crystal & theory & remark & E$_{act}$ vs. separately adsorbed reactants [eV] \\
\hline
CoH* + H* → Co* + H$_2$* on Co(0001) & optB88-vdW//rev-vdW-DF2 & the same calculation in rev-vdW-DF2 missed its lab check; probably too high; only an estimate, as no saddle converged & 0.81 \\